First-principles data

With r2SCAN, we obtain for MgCu4In [F-43m] a theoretical band gap of 0.00 eV. With PBEsol0, we obtain for Mg1 Se1 Te1 Zn1 [R3m] a theoretical band gap of 2.05 eV. With HSE06, we obtain for Cd1 Fe3 N4 [Pc] (at the lattice parameters of MnFe$_{3}$N$_{4}$) a theoretical band gap of 0.00 eV. Calculations on CH7P7O4 [Pc] with vdW-DF3-opt1 yield a theoretical band gap of 1.16 eV. In experiments on CuTlTe2 (phase not stated), the band gap is 0.9 eV. Calculations on CuTlTe2 [I-42d] with r²SCANh (remark: doubtful: the k-mesh, or the interpolation on it, may be too coarse) yield a theoretical band gap of 0.18 eV. With vdW-DF-cx, we obtain for ZrMo2O8 [C2/m] (+0.8% uniaxial strain along [001]) a theoretical band gap of 2.83 eV. Calculations on C3 Ge7 Si4 [R3m] with r2SCAN yield a theoretical band gap of 0.00 eV. With vdW-DF3-opt2, we obtain for Re1 S8 W1 Zr2 [Pmm2] (under +1.5% shear between [100] and [001]) a theoretical band gap of 0.00 eV. With MGGAC, we obtain for Cd1 In5 Pd2 [Amm2] (P = 1 GPa) a theoretical band gap of 0.00 eV. Calculations on Se4 Ti1 Zr1 [P2/m] (uniaxially strained by -2% along [010]) with HSE06+D3(BJ) yield a theoretical band gap of 0.00 eV. With r²SCAN0, we obtain for Al2 Mg1 Se4 [Ama2] a theoretical band gap of 3.63 eV. Calculations on Ba2 Fe2 Li1 N3 [C2/c] with PBEsol+DMFT yield a theoretical band gap of 0.00 eV.